Al3CoNb2 (Cmmm, orthorhombic); DFT (LDA); net magnetic moment 0.09 μB per atom
LaY2Co4Ga2 (C2/m), +2.25% uniaxial strain along [001], other dimensions held; GAM; net magnetic moment 0.48 μB per atom